Calculated properties

We ran r²SCAN on an In atom (bonded to 5 O; to 4 O without the defect; 3.97 Å from the defect) at an O vacancy with one H 4.4 Å away (charge +1; as H on metal; the missing O was bonded to 1 In and 2 Ga; the metals nearest to the vacant site are Ga at 2.1 Å, Ga at 2.5 Å, In at 2.7 Å, In at 3.1 Å and Ga at 3.2 Å) in amorphous oxide of In and Ga in the atomic ratio 2:1 (remark: such values missed their lab check, which had only other elements; a learned potential made the glass) and found that its C_Q(¹¹⁵In) is -339 MHz and its asymmetry parameter η of the electric field gradient tensor is 0.51.
When an In atom (bonded to 6 O; 3.84 Å from the defect) at an O vacancy (charge +2; the missing O was bonded to 3 In and 1 Zn; nearest metals In at 2.0 Å, Zn at 2.4 Å, In at 2.5 Å, In at 2.6 Å and Zn at 3.2 Å) in amorphous In-Zn oxide (In:Zn = 2:1) is calculated with LAK on r2SCAN geometries (remark: such values missed their lab check, which had only other elements; a learned potential made the glass), the C_Q(¹¹⁵In) is 176 MHz.
When an In atom (with a share of the trapped electrons; neighbours O at 2.06, 2.11, 2.20 and 2.21 Å; nearest metal Zn at 3.06 Å; 2.06 Å from the defect) at an O vacancy (charge 0; the missing O was bonded to 3 In and 1 Zn; nearest metals In at 2.1 Å, Zn at 2.1 Å, In at 2.1 Å, In at 2.4 Å and In at 3.8 Å) in amorphous In-Zn oxide (In:Zn = 5:1) is calculated with HSE06 on r2SCAN geometries (remark: such values missed their lab check, which had only other elements; a learned potential made the glass; it may ionize in a larger cell), the C_Q(¹¹⁵In) is 163 MHz and the asymmetry parameter η of the electric field gradient tensor is 0.80.